First-principles data

formula; symmetry; case; method; remark; result; measured
magnesium chromite; Cmcm; -; MS-B86bl; not the ground state; largest spin moment on one atom 2.853 μB; MgCr2O4 (phase not stated): ordered moment 2.63 μB (for Cr, 4.2 K)
Y5Fe2; C2/c; (001) face, film 10.3 angstroms in thickness; GGA-PBEsol; -; surface energy 1.36 J/m²; -
Co3PtCu3; R3m; (11-20) face, film 3.8 angstroms in thickness; GGA-PBEsol; -; "density of states within about 0.2 eV of the Fermi level 1.072 states/eV per atom; spin polarisation near the Fermi level -62.86 %; largest spin moment on one atom 1.972 μB"; -
galena (lead sulfide); Fm-3m; Ni(Pb), 1/16 substitution; r2SCAN+rVV10; -; substitution energy 1.63 eV; -
Ag2CuAlSe4; I-4; In substituting for Cu, 1 in 4; GGA-PBEsol; -; "lattice constant a 5.818 Å; lattice constant c 11.21 Å; mean distance from the doped site to its 4 nearest neighbours 2.596 Å; change in volume per atom 2.518 %"; -
Mg3ZnSi2O8; P-3m1; In(Si), 1/6 substitution; r²SCAN; -; "calculated widest gap near the Fermi level 4.278 eV; calculated gap between filled and empty levels 0.000 eV"; -
Co4Pt3; I4/mmm; -; MACE-MPA-0 (machine-learned potential); -; "elastic constant C44 121.2 GPa; Poisson's ratio (Hill average) 0.308; longitudinal speed of sound in a polycrystal 5.084 km/s; transverse speed of sound in a polycrystal 2.676 km/s; elastic Debye temperature 376.9 K"; -
cubic aluminum arsenide; -; (110) face, film 12.1 angstroms in thickness; GGA-PBEsol; -; ionization potential 5.36 eV; AlAs (F-43m): ionisation energy 6 eV
Cu3Au-type MgPt3; -; (111) face, film 11.3 angstroms in thickness; DFT-LDA; doubtful: it includes the strain energy of another functional's geometry; surface energy 1.87 J/m²; -
Pt2Ni2Cu5Al; C2; (100) face, film 6.3 angstroms in thickness; HISS; -; calculated band gap 0.00 eV; -
Rb2PbSnGeSe4; Cm; -; PET-OMat-S (machine-learned potential); -; bulk modulus 19 GPa; -
wurtzite-stannite MgCu2SiSe4; -; Au(Si), 1/4 substitution; HSE; doubtful: it includes the strain energy of another functional's geometry; substitution energy 3.63 eV; -